First-principles data

Compound; Space group; Functional; Remark; Energy relative to the C2/m order with 33% unlike pairs [meV/atom]
HfS4Zr; P-1, No. 2; HSE06 hybrid DFT; doubtful: it includes the strain energy of another functional's geometry; -0.047